Calculated properties

Ag2HgSnS3Te (space group Cm)
functional: r2SCAN
volume: 26.6 Å³/atom

tetragonal CdHgGeSiP$_{4}$ (space group No. 82)
functional: LDA
bulk modulus: 87 GPa

orthorhombic K$_{3}$AuSn$_{4}$ (space group No. 59)
functional: HSE06
calculated widest gap near the Fermi level: 0.837 eV
calculated gap between filled and empty levels: 0.837 eV

Ti2NbIn (space group Cmcm), (001) surface, 4.7 Å film
functional: PET-OMat-S (machine-learned potential)
remark: doubtful: the cells may differ in a second way, such as a distortion that only some of them made, so their differences needn't come from the stated change
surface energy: 1.50 J/m2

TaMn, (110)-cut slab, approximately 13 Å thick
functional: rMS-RPBEl
work function: 4.56 eV

hexagonal Sc$_{3}$PtZn$_{3}$Si$_{2}$(10-10) slab (space group No. 189), 22.5 Å thin film
functional: HSE12s
work function: 3.34 eV

ScGaSi2O7 (space group C2)
functional: HSE06
electron effective mass: 0.61 m_e

hexagonal Nb$_{3}$V$_{3}$GeSi$_{2}$ (space group No. 189)
functional: PBEsol
magnetic moment: 0.29 μB/atom

orthorhombic Ca$_{3}$Zn$_{4}$(010) slab (space group No. 71), 4.4 Å thin film
functional: r2SCAN
surface energy: 0.80 J/m2

rhombohedral Ba$_{2}$Au$_{3}$(10-11) slab (space group No. 166), 12.2 Å thin film
functional: PBEsol+D3
work function: 2.04 eV

Au4Ag5InSn2 (space group P3m1), neutral Sn-on-In antisite, 48-atom cell
functional: vdW-DF-cx
density of states within about 0.4 eV of the Fermi level: 0.299 states/eV per atom

CrMn2Ni (space group P4/mmm)
functional: MEAM (force field)
lowest optical phonon at the zone centre (negative if imaginary): 167.0 cm⁻¹

rhombohedral MgLa$_{2}$GeO$_{6}$ (space group No. 148), substitutional Hf on the Mg site, substitution level 1/4
functional: PBEsol
remark: doubtful: the moment doesn't fit the electron count, so bands are partly filled on this k-mesh
calculated widest gap near the Fermi level: 3.957 eV
calculated gap between filled and empty levels: 0.000 eV

tetragonal FeCo$_{2}$Ni(110) slab (space group No. 99), 3.5 Å thin film
functional: HSE06
density of states within about 0.2 eV of the Fermi level: 0.225 states/eV per atom
spin polarisation near the Fermi level: 1.69 %
largest spin moment on one atom: 3.307 μB

rhombohedral SrMgPdZn (space group No. 160), substitutional Ca on the Sr site, substitution level 1/13
functional: rev-vdW-DF2
remark: doubtful: it includes the strain energy of another functional's geometry
substitution energy: 0.06 eV

tetragonal SrZn$_{2}$AlSi(100) slab (space group No. 107), 6.4 Å thin film
functional: LDA
remark: doubtful
density of states within about 0.2 eV of the Fermi level: 0.434 states/eV per atom